Computed values

Ge2SnCl4F4 (space group C2/m, no. 12)
functional: vdW-DF3-opt1
remark: doubtful: it includes the strain energy of another functional's geometry
energy of mixing from Ge2SnF8 and Ge2SnCl8 in the C2/m structure: 11.75 meV/atom